Calculated properties

At the PBEsol level, indium aluminum nitride (In5AlN6) [Cm] (+2.25% uniaxial deformation along [100]) shows an energy relative to the unstrained cell of 3.655 meV/atom and a uniaxial stress, positive in tension of 3.708 GPa.
According to MACE-MPA-0 (machine-learned potential), copper scandium aluminum oxide (Cu2ScAlO4) [P-6m2] ((11-20) in-plane biaxial strain of -1.5%) has an energy relative to the unstrained cell of 5.390 meV/atom and a mean in-plane stress, positive in tension of -5.042 GPa.
At the CHGNet 0.3.0 (machine-learned potential) level, ordered Mg0.5Zn0.5Te [P3m1] ((11-20) in-plane biaxial strain of +1.5%) shows an energy relative to the unstrained cell of 1.648 meV/atom and a mean in-plane stress, positive in tension of 0.553 GPa.
At the PBE level, MgZnO2 [P3m1] (-1.5% uniaxial strain along [1-100]) shows an energy relative to the unstrained cell of 1.124 meV/atom and a uniaxial stress, positive in tension of -1.827 GPa.
According to rev-vdW-DF2, Ge4SSe2Te [Pm] (+1% uniaxial strain along [100]) has an energy relative to the unstrained cell of 0.140 meV/atom and a uniaxial stress, positive in tension of 0.186 GPa.
According to PBEsol, zinc indium oxide (Zn2In2O5) [P6_3/mmc] ((0001) in-plane biaxial strain of +1%) has an energy relative to the unstrained cell of 2.151 meV/atom and a mean in-plane stress, positive in tension of 2.833 GPa.
At the PET-OMat-S (machine-learned potential) level, the Ru-Cu-Al compound Ru2Cu5Al5 [R3] ((0001) in-plane biaxial strain of -1%) shows an energy relative to the unstrained cell of 2.029 meV/atom and a mean in-plane stress, positive in tension of -2.506 GPa.
At the SevenNet-0 (machine-learned potential) level, NbMoN2 [P-6m2] (+2% biaxial strain in the (0001) plane) shows an energy relative to the unstrained cell of 10.06 meV/atom and a mean in-plane stress, positive in tension of 6.625 GPa.
At the PBE level, zirconium tungsten sulfide (ZrWS2) [Pmm2] (-3% uniaxial deformation along [010], cell otherwise fixed) (remark: doubtful) shows an energy relative to the unstrained cell of 16.12 meV/atom.
According to MACE-MPA-0 (machine-learned potential), Li5AgO2S [P4/mmm] (+1.5% uniaxial strain along [100], other dimensions held) has an energy relative to the unstrained cell of 0.891 meV/atom and a uniaxial stress, positive in tension of 1.350 GPa.
At the PET-OMat-S (machine-learned potential) level, Ga2NP [Cm] (+2% uniaxial strain along [100], other dimensions held) shows an energy relative to the unstrained cell of 3.738 meV/atom and a uniaxial stress, positive in tension of 3.704 GPa.
At the PBE+D3 level, In2GaP2As [Imm2] (+1.5% biaxial strain in the (001) plane) shows an energy relative to the unstrained cell of 3.207 meV/atom and a mean in-plane stress, positive in tension of 1.283 GPa.
According to PET-MAD-S 1.6 (machine-learned potential), diplatinum silicide [I4/mmm] ((110) in-plane biaxial strain of +1.6%) (remark: doubtful) has an energy relative to the unstrained cell of 5.751 meV/atom and a mean in-plane stress, positive in tension of 3.780 GPa.
At the PBE level, GeSi2O6 [C2] ((001) in-plane biaxial strain of -1%) shows an energy relative to the unstrained cell of 0.948 meV/atom and a mean in-plane stress, positive in tension of -0.777 GPa.
At the PBEsol level, silver copper tantalum oxide (AgCuTa2O6) [R32] (+0.5% uniaxial deformation along [0001]) shows an energy relative to the unstrained cell of 0.122 meV/atom and a uniaxial stress, positive in tension of 0.837 GPa.
According to GFN1-xTB (tight binding), wurtzite aluminum arsenide [P6_3mc] (+1.5% uniaxial deformation along [1-100]) has an energy relative to the unstrained cell of 1.174 meV/atom and a uniaxial stress, positive in tension of 1.179 GPa.
According to PBEsol+D3, LiF [Fm-3m] (-0.5% uniaxial strain along [001]) has an energy relative to the unstrained cell of 0.109 meV/atom and a uniaxial stress, positive in tension of -0.862 GPa.
At the PBEsol level, lead tin sulfide (PbSn4S5) [I4/mmm] (-1% uniaxial deformation along [001]) shows an energy relative to the unstrained cell of 1.213 meV/atom and a uniaxial stress, positive in tension of -1.579 GPa.
According to GFN1-xTB (tight binding), indium aluminum phosphide (In2AlP3) [P3m1] (-1.6% uniaxial deformation along [0001]) has an energy relative to the unstrained cell of 1.693 meV/atom and a uniaxial stress, positive in tension of -1.354 GPa.
At the MACE-MPA-0 (machine-learned potential) level, niobium zirconium molybdenum oxide (Nb2ZrMoO8) [Pmm2] (-1.5% uniaxial deformation along [010]) shows an energy relative to the unstrained cell of 1.315 meV/atom and a uniaxial stress, positive in tension of -2.521 GPa.
At the PBEsol level, the Ta-W compound TaW6 [C2/m] ((001) in-plane biaxial strain of -2.4%) shows an energy relative to the unstrained cell of 33.65 meV/atom and a mean in-plane stress, positive in tension of -14.35 GPa.
At the LDA level, cubic CsPbF3 [Pm-3m] (-2% biaxial strain in the (001) plane) shows an energy relative to the unstrained cell of 8.773 meV/atom and a mean in-plane stress, positive in tension of -3.146 GPa.
At the PBEsol level, InGa2ScN4 [P-42m] (-1% uniaxial strain along [100]) shows an energy relative to the unstrained cell of 0.414 meV/atom and a uniaxial stress, positive in tension of -0.928 GPa.
At the PBE level, lead tin selenide (Pb4SnSe5) [I4/mmm] ((001) in-plane biaxial strain of -1%) shows an energy relative to the unstrained cell of 2.488 meV/atom and a mean in-plane stress, positive in tension of -1.351 GPa.
According to PBEsol, lithium barium magnesium silicide (Li4BaMgSi2) [Pmm2] ((100) in-plane biaxial strain of -2.4%) has an energy relative to the unstrained cell of 5.637 meV/atom and a mean in-plane stress, positive in tension of -1.797 GPa.
According to SevenNet-0+D3(BJ) (machine-learned potential), Ti2N2O [Cmc2_1] ((100) in-plane biaxial strain of -2%) has an energy relative to the unstrained cell of 2.836 meV/atom and a mean in-plane stress, positive in tension of -1.467 GPa.
According to PBE+D3, ordered CdSe0.5Te0.5 [P3m1] ((0001) in-plane biaxial strain of -1.5%) has an energy relative to the unstrained cell of 3.678 meV/atom and a mean in-plane stress, positive in tension of -1.115 GPa.
According to revTPSS, a freestanding sheet of LiSbSe2 (+2% equibiaxial in-plane strain) has an energy relative to the unstrained cell of 7.084 meV/atom and a mean in-plane stress, positive in tension of 2.696 N/m.
At the CHGNet 0.3.0 (machine-learned potential) level, rutile VO2 [P42/mnm] (+0.75% biaxial strain in the (110) plane) (remark: doubtful: it relaxed to a cell whose proportions differ from the given one's by over 8%) shows an energy relative to the unstrained cell of 1.369 meV/atom and a mean in-plane stress, positive in tension of 2.997 GPa.
According to PBE, ordered K0.5Rb0.5AlGeO4 [P3] ((0001) in-plane biaxial strain of +1%) has an energy relative to the unstrained cell of 0.885 meV/atom and a mean in-plane stress, positive in tension of 1.015 GPa.
At the PBE level, Pb2Sn2SeSTe2 [Pm] (+1% biaxial strain in the (001) plane) shows an energy relative to the unstrained cell of 1.182 meV/atom and a mean in-plane stress, positive in tension of 0.631 GPa.
According to PET-OMAD-S (machine-learned potential), ordered Ge0.5Si0.5C [R3m] ((11-20) in-plane biaxial strain of +1%) has an energy relative to the unstrained cell of 3.270 meV/atom and a mean in-plane stress, positive in tension of 4.657 GPa.